At the r2SCAN+rVV10 level, the band of the bend of OH bonded to two Al and Hf (mixed with the bend of OH bonded to two Al; the lower in wavenumber of 2 such; 2 modes per cell) at the reacting site before the step O-H* + (O)2HfCl2* → (O)3HfCl* + HCl (earlier: HfCl4 binds at O-H and loses Cl as HCl, then the grafted group loses Cl as HCl to another O-H) on hydroxylated α-Al2O3(0001) (15.3 bridging OH/nm²) (cell area 1.4 nm²) (remark: such values missed their lab check in r2SCAN+rVV10) shows a harmonic vibrational frequency of the band's lowest mode of 747 cm^-1 and a highest harmonic frequency in the band of 752 cm^-1.

At the rev-vdW-DF2 level, the band of the O-H stretch of hydrogen-bonded OH bonded to two Zn (one mode per cell) at the reacting site before the step O-H* + O-SiH2(NHtBu)* → (O)2SiH2* + tBuNH2 (earlier: SiH2(NHtBu)2 binds at O-H and loses NHtBu as tBuNH2) on amorphous InGaZnO4 with 6.9 OH per nm² (1.2 nm² cell) (remark: such values missed their lab check in r2SCAN+rVV10; one small patch, and a learned potential made the glass) shows a harmonic frequency of 3473 cm^-1.

According to HISS, a Si dangling bond (backed by two Si and one Ge, a model of the Pb1 centre) with added O near the interface of SiO2/Si0.75Ge0.25(001) interface with the Si0.75Ge0.25 strained to Si (at a depth of 1.0 Å in the Si0.75Ge0.25 from interface 1) (remark: one site in one model; a lower structure may be missing; the passivant also bonds to other atoms; its rebonding leaves an atom further out short of a bond; its depth differs with its charge; the same calculation in HSE06 missed its lab check) has an ε(+1/0) − E_VBM, Si0.75Ge0.25 of 0.06 eV and an ε(0/-1) − E_VBM, Si0.75Ge0.25 of 0.99 eV.

According to DFT (r2SCAN), zinc blende AlN with In on 8.33% of the cation sites and Lu on 8.33% of the cation sites (stress-free, one quasi-random Al40In4Lu4N48 cell) (remark: not checked against measurements) has a lattice parameter a of 4.481 Å.

According to r2SCAN+rVV10, the band of the bend of SiH bonded to three Si (4 modes per cell) beside the reacting site before the step AsH3(g) → AsH2* + H* (at two bonded surface atoms (bare Ge and bare Ge)) on otherwise H-terminated Si(110) (cell area 1.3 nm²) has an ω_harm (intensity-weighted mean) of 626 cm^-1 and a harmonic wavenumber with deuterium substituted for hydrogen of 468 cm^-1.

At the rev-vdW-DF2 level, the reaction H2O* → OH* + H* on Mo(110) precovered with 1.7 PhEt per nm² (1.75 nm² cell, PhEt: ethylbenzene) (remark: this method missed its lab check on clean surfaces' barriers; the search may have missed a lower arrangement of the layer) shows an intrinsic activation energy of the surface step, from the adsorbed reactant of 0.48 eV and a reverse barrier referenced to the products adsorbed separately of 1.85 eV.

According to r2SCAN+rVV10//rev-vdW-DF2, Ir(CH2CHCH2)2 adsorbed on Ir(100) (remark: the same calculation in rev-vdW-DF2 missed its lab check) has an E_form (ref. Ir(s), CH4(g), H2(g)) of 3.81 eV.

At the r2SCAN+rVV10//rev-vdW-DF2 level, Ru(C6H6) on Al/Ru-terminated RuAl(110) (remark: the same calculation in rev-vdW-DF2 missed its lab check; the slab's lower magnetic state isn't used) shows an E_form (ref. Ru(s), CH4(g), H2(g)) of 6.47 eV.